Simulation summary

[HSE06 hybrid DFT] Ba₂OHI (C2/m), (100) face, d_slab = 18.2 Å: film thickness (nucleus to nucleus) = 16.34 angstrom, minimum nearest-neighbour distance = 2.436 angstrom